Computed values

Task: estimate the r²SCAN result for ZrPt5Sb in P4/mmm (remark: metallic, and in good metals electrons carry most of the heat).
Answer: electronic thermal conductivity by Wiedemann Franz at 300 K 17 W/(m K), bulk over shear modulus 3.59, longitudinal sound speed 4.07 km/s, transverse sound speed 1.83 km/s, mean sound speed 2.07 km/s, Debye temperature 236 K and minimum lattice thermal conductivity 0.63 W/(m K)

Task: estimate the r²SCAN result for InN2Zr3 in P63/mmc (remark: metallic, and in good metals electrons carry most of the heat).
Answer: electronic thermal conductivity by Wiedemann Franz at 300 K 8.2 W/(m K), bulk over shear modulus 1.64, longitudinal sound speed 6.45 km/s, transverse sound speed 3.74 km/s, mean sound speed 4.15 km/s, Debye temperature 495 K and minimum lattice thermal conductivity 1.2 W/(m K)